Simulation summary

## Sr3VSi2O8 (P-3m1), neutral Sr vacancy (23-fold site), 42-atom cell
CAM-B3LYP results
M_tot per cell: 7 μB